At the r2SCAN on HSE06 geometries level, Sn on Si's site next to a vacancy of Si in diamond cubic Si (Fd-3m) (charge +1, spin 1/2, about C2h symmetry, nucleus: Si with 4 Si at 2.35 to 2.36 Å, 3.89 Å from the atom with the most spin, mean of 4 alike) (remark: sensitive to the k-mesh; the isotropic part lacks core polarization) shows a Si-29 contact hyperfine constant of -10.0 MHz and an A_dip(²⁹Si) (A∥ = A_iso + 2A_dip) of -2.97 MHz.